{"formula": "amorphous indium gallium oxide with an atomic In:Ga ratio of 1:5", "case": "Ga atom (bonded to 4 O; 3.94 Å from the defect) at interstitial H (charge +1; as a hydroxyl; nearest metals Ga at 2.5 Å, Ga at 2.6 Å, In at 2.8 Å, Ga at 2.8 Å and Ga at 2.8 Å)", "xc": "r2SCAN", "remark": "not checked against measurements; a learned potential made the glass; includes a lasting rearrangement of the glass; without the cell's charged background, about 0.2 eV higher per unit of positive charge; with the core hole its sign may differ", "initial-state contribution to the Ga 1s binding energy shift from the average over Ga atoms in the defect-free film [eV]": 0.08, "initial-state Ga 1s core-level binding energy shift relative to the same atom in the defect-free structure [eV]": -0.01}
{"formula": "amorphous Ga-Zn oxide (Ga:Zn = 2:1)", "case": "Ga atom (neighbours O at 1.87, 1.88, 1.99 and 2.00 Å; H at 1.63 Å; nearest metal Ga at 2.89 Å; 1.63 Å from the defect) at an O vacancy holding one H (charge -1; as H on metal; the missing O was bonded to 2 Ga and 1 Zn; nearest metals Zn at 1.8 Å, Ga at 1.8 Å, Ga at 2.4 Å, Ga at 3.0 Å and Ga at 3.2 Å)", "xc": "r2SCAN", "remark": "not checked against measurements; a learned potential made the glass; it may ionize in a larger cell; metals trap two of the electrons; without the cell's charged background, about 0.2 eV higher per unit of positive charge; with the core hole its sign may differ", "initial-state contribution to the Ga 1s binding energy shift from the average over Ga atoms in the defect-free film [eV]": 0.02, "initial-state Ga 1s core-level binding energy shift relative to the same atom in the defect-free structure [eV]": 0.17}